At the r2SCAN meta-GGA level, the boron-oxygen pair (B_Si–O_i) in β-trisilicon tetranitride (charge -1, atom: N with 1 O at 1.52 Å, 1 B at 1.65 Å and 2 Si at 1.79 to 1.87 Å, 1.5 Å from the defect) shows a ground-state Bader charge of N of -1.47 e and a N Bader charge variation ΔQ with respect to the perfect lattice of 0.84 e.